When a selenium substitutional on oxygen (site 3 of 3) in brownmillerite-type C2A (1 out of 20) is calculated with GW (G0W0 from r2SCAN), the theoretical max. energy gap near EF is 5.700 eV and the theoretical E_gap (HOMO-LUMO) is 5.700 eV.
We ran SevenNet-0 (machine-learned potential) on the Sc-Pd compound Sc3Pd2 (P4/mmm, no. 123) and found that its c44 is 18.21 GPa, its Poisson's ratio (Voigt–Reuss–Hill average) is 0.421, its polycrystalline longitudinal sound velocity is 4.148 km s⁻¹, its transverse sound velocity vt of the polycrystalline aggregate is 1.534 km s⁻¹ and its Debye temperature ΘD from the average sound velocity is 192.6 K.